{"compound": "C18H22Cl4N6O4Pt", "space_group": "P-1", "method": "r2SCAN+rVV10", "volume [Å³/atom]": 10}
{"compound": "La2ScPt4Sn3", "space_group": "P-4m2", "method": "r2SCAN meta-GGA", "unscreened free-carrier plasma energy ħω_p [eV]": 3.15, "lowest principal unscreened plasma frequency [eV]": 2.51, "energy of the lowest-lying plasmon [eV]": 12.81, "solar-weighted absorptance of an optically thick sample [%]": 48, "daylight transmittance of a 10 nm film [%]": 37, "hyperbolic bandwidth [eV]": 0.00}
{"compound": "Mg3Pd2In2", "space_group": "R-3m", "method": "r2SCAN meta-GGA", "λ at the reflectance dip [nm]": 650, "reflectance at the dip [%]": 57}
{"compound": "Sr4SnRuO8", "space_group": "P4/mmm", "method": "r2SCAN meta-GGA", "mean-field transition temperature T_MF [K]": 427, "Θ_CW [K]": 427, "bandwidth of spin-wave excitations [meV]": 345}
{"compound": "RhIr2Si2", "space_group": "P-3m1", "method": "r2SCAN meta-GGA", "Re ε_r at 633 nm wavelength": 2.7, "Im(ε) at 633 nm": 17}
{"compound": "YScIrAg", "space_group": "F-43m", "method": "r2SCAN meta-GGA", "Fermi-level DOS projected onto Y 4d orbitals (per eV per Y atom)": 0.57, "Fermi-level DOS projected onto Sc 3d orbitals (per eV per Sc atom)": 0.60, "Fermi-level DOS projected onto Ir 5d orbitals (per eV per Ir atom)": 0.37, "Fermi-level DOS projected onto Ag 4d orbitals (per eV per Ag atom)": 0.070}
{"compound": "Ba3SrFe2O9", "space_group": "P-3m1", "method": "r2SCAN+U", "hole effective mass m_h* in the (001) plane [m_0]": 2.5}
{"compound": "K3NaFeCl6", "space_group": "C2/c", "method": "r2SCAN+U+rVV10 shifted to the HSE06 gap", "RI (long-wavelength limit)": 1.66, "electronic dielectric constant": 2.74, "index of refraction n for 589 nm light": 1.68, "birefringence in the long-wavelength limit": 0.010, "refractive-index anisotropy at 589 nm": 0.011, "reciprocal dispersive power": 43, "expt.": "K3NaFeCl6 (phase not stated): refractive index = 1.589; K3NaFeCl6 (rinneite, R-3c): size of the birefringence = 0.001 (single crystal, at 589 nm)"}
{"compound": "CoHPO3·H2O", "space_group": "Pca2_1", "method": "r2SCAN+U+rVV10 shifted to the HSE06 gap", "absorption threshold for vertical transitions at α = 1 μm⁻¹ [eV]": 4.67, "computed absorption onset relative to the band gap [eV]": 0.08, "absorption threshold for vertical transitions at α = 10 μm⁻¹ [eV]": 7.22, "optical absorption coefficient for vertical transitions at a wavelength of 589 nm [per μm]": 0.00, "ideal PCE at 0.5 μm absorber thickness (direct transitions only) [%]": 0.0}
{"compound": "RhNbO4", "space_group": "P2/c", "method": "r2SCAN meta-GGA", "B/G": 3.04, "longitudinal sound velocity [km/s]": 7.07, "transverse speed of sound [km/s]": 3.38, "average sound velocity [km/s]": 3.80, "Debye temperature T_D [K]": 509, "minimum phonon thermal conductivity [W m⁻¹ K⁻¹]": 1.6}
{"compound": "ZrNiCu", "space_group": "I4mm", "method": "r2SCAN meta-GGA", "shortest Zr–Cu bond length [Å]": 2.63, "shortest Ni–Cu bond length [Å]": 2.68}
{"compound": "Ca2AuP", "space_group": "P2_1/m", "method": "r2SCAN meta-GGA", "ΔH_f [eV per atom]": -1.1}
{"compound": "Fe6AlB2", "space_group": "Immm", "method": "r2SCAN meta-GGA", "remark": "metallic, and in good metals electrons carry most of the heat", "B/G": 2.02, "longitudinal sound velocity [km/s]": 6.61, "transverse speed of sound [km/s]": 3.61, "average sound velocity [km/s]": 4.02, "Debye temperature T_D [K]": 550, "minimum phonon thermal conductivity [W m⁻¹ K⁻¹]": 1.6}
{"compound": "Mg4RhPt3", "space_group": "P4/mmm", "method": "r2SCAN meta-GGA", "volume [Å³/atom]": 15}
{"compound": "Sn(PF6)F", "space_group": "P1", "method": "r2SCAN+rVV10", "number of 2p electrons per fluorine atom in filled states": 5.5, "F 2p-band center vs. VBM (occupied states) [eV]": -3.86}
{"compound": "CrPd2Pt8", "space_group": "C2/m", "method": "r2SCAN meta-GGA", "elastic stiffness constant C11 [GPa]": 323, "elastic stiffness constant C12 [GPa]": 213, "elastic stiffness constant C13 [GPa]": 175, "elastic stiffness constant C22 [GPa]": 317, "elastic stiffness constant C23 [GPa]": 204, "elastic stiffness constant C33 [GPa]": 339}